{"compound": "O(2×1)/Mo(110) with threefold-hollow adsorption at θ_O = 0.5", "system": "Cl atom (bonded to Al, and to Mo of the surface; one of 2 alike) of intact adsorbed AlCl3, coverage 0.89 per nm²", "method": "r2SCAN+rVV10", "remark": "at best metastable, as a reacted form is lower", "bonded Cl–Al distance [Å]": 2.20, "r(Cl_ads–Mo_surf) [Å]": 2.68, "Δz above the uppermost heavy atom of the adsorbate-free surface [Å]": 1.6}
{"compound": "interstitial H near the interface of Hf0.5Zr0.5O2/SiO2 on Si(001)", "system": "2.0 Å into the amorphous Hf0.5Zr0.5O2 from interface 3, the second interface of SiO2 with Hf0.5Zr0.5O2, bonded to 1 O at charge +1, bonded to 1 Hf + 1 Zr at charge -1", "method": "HISS", "remark": "one site in one model; shallow levels aren't counted; its depth differs with its charge", "stable defect charge at E_F − E_V = 0, with E_V that of Si [e]": 1, "stable charge state with the Fermi level at the conduction band minimum of Si [e]": -1}
{"compound": "Si2CN4", "space_group": "Aea2", "system": "P on N's site, on the 8b site with 1 C neighbours at a mean 1.21 Å", "method": "hybrid DFT (HSE06)", "remark": "this charge state isn't settled", "r_min(P–C), charge state q = -2 [Å]": 1.78, "P off-site displacement, q = -2 [Å]": 0.51}
{"compound": "the gas-phase ion-pair formation e⁻ + NiCl2(PH3) → NiCl(PH3)⁺ + Cl⁻ + e⁻", "method": "r2SCAN-D4//ωB97X-D3(BJ)", "remark": "not checked against measurements; an electronic state is unsure", "reaction threshold energy from thermochemistry at 0 K [eV]": 7.71}
{"compound": "gaseous CCl2I2⁻", "system": "doublet, anion of: dichlorodiiodomethane", "method": "ωB97X-D3(BJ)", "Hirshfeld atomic charge of C [e]": -0.13, "Hirshfeld partial charge on each chlorine atom [e]": -0.10, "lowest I Hirshfeld atomic charge [e]": -0.54, "most positive Hirshfeld charge on a single I atom [e]": -0.12, "C Hirshfeld spin population": 0.39, "Hirshfeld spin population ρ_spin of each Cl": 0.06}
{"compound": "gas-phase ion-pair formation e⁻ + (COF)2 → FCO⁺ + FCO⁻ (much stretched) + e⁻", "system": "parent molecule: oxalyl fluoride", "method": "ωB97M-V//ωB97X-D3(BJ)", "remark": "not checked against measurements", "reaction threshold energy from thermochemistry at 0 K [eV]": 10.62}
{"compound": "the reaction BCl* → B* + Cl* on Ir(111)", "method": "harmonic transition-state theory on RPBE//rev-vdW-DF2", "log10 k_f(200 °C) in s⁻¹": -3.6, "log10 k_f(300 °C) in s⁻¹": -0.8, "log10 k_f(400 °C) in s⁻¹": 1.1, "log10 of the site-normalized backward rate constant in s⁻¹ at unit coverages, 300 °C": 8.3}
{"compound": "N dangling bond with three Ga back bonds close to the interface of Si3N4 on (1-100) GaN", "system": "1.0 Å into the GaN from interface 2, total charge 0, reaction: N• + H2 → N-H + H", "method": "HISS", "remark": "one path at one site in one model; the start was held apart, and is no minimum; not checked against measurements", "E_IS relative to neutral DB + H2(g) [eV]": 1.06}
{"compound": "dissociation of TiI2* into TiI* and I* on the Si-terminated TiSi(210) surface (lattice parameters b < c < a)", "method": "RPBE//rev-vdW-DF2", "remark": "this method puts whole depositions too far uphill", "reaction energy with each species adsorbed separately [eV]": 0.99}
{"compound": "O vacancy occupied by a single H atom in amorphous In-Ga-Zn-O (In:Ga:Zn = 2:1:2)", "system": "mean over sites, Fermi level at the conduction band minimum, against ½O2 and ½H2", "method": "DFT (r2SCAN)", "remark": "a learned potential made the glass; not checked against measurements", "E_f (q = +1) [eV]": 2.89}
{"compound": "non-crystalline In–Ga–Zn oxide with [In]:[Ga]:[Zn] = 3:1:2", "system": "Zn atom (bonded to 4 O; 3.44 Å from the defect) at an O vacancy holding two H (charge 0; as two H on metals; the missing O was bonded to 1 In, 1 Ga and 2 Zn; nearest metals Zn at 1.9 Å, Ga at 1.9 Å, Zn at 2.2 Å, In at 2.8 Å and Ga at 3.4 Å)", "method": "HSE06 on r2SCAN geometries", "remark": "such values missed their lab check; a learned potential made the glass", "QCC C_Q for Zn-67 [MHz]": 18.5}
{"compound": "gas-phase reaction HfCpCl3 + Si(OH)3(Si(OH)3) → Hf(Si(OH)3)CpCl2 + SiCl(OH)3", "system": "second reactant: a molecular model of an oxygen vacancy, which is an Si-Si bond; surface modeled: silica", "method": "ωB97X-D3(BJ)", "length of the newly formed Hf–Si bond in the first product [Å]": 2.68, "Mayer bond order of the new Hf-Si bond in the first product": 0.94, "partial atomic charge (Hirshfeld) on Hf in product 1 [e]": 0.49, "new Si–Cl bond length in the second product [Å]": 2.06, "Mayer bond order between the newly bonded Si and Cl atoms in the second product": 1.13, "Si Hirshfeld charge (product 2) [e]": 0.52}